DFT (r2SCAN) gives the Al-N pair (Al_Si–N_C) in 4H-silicon carbide (4H polytype, charge 0, on the Si site with 4 C at 1.88 to 1.89 Å and the C site with 4 Si at 1.88 to 1.90 Å) (remark: such values missed their lab check) a ΔE_B(Si 2p) relative to the perfect crystal (initial state, mean of 3 atoms 2.4 Å from the defect centre) of 0.60 eV, a ΔE_B(C 1s) relative to the perfect crystal (initial state, mean of 3 atoms 2.5 Å from the defect centre) of -0.62 eV, a ΔE_B(C 1s) relative to the perfect crystal (initial state, mean of 4 atoms 3.2 Å from the defect centre) of 0.14 eV, a ΔE_B(C 1s) relative to the perfect crystal (initial state, mean of 2 atoms 3.6 Å from the defect centre) of 0.16 eV and a ΔE_B(C 1s) relative to the perfect crystal (initial state, mean of 2 atoms 3.8 Å from the defect centre) of 0.11 eV.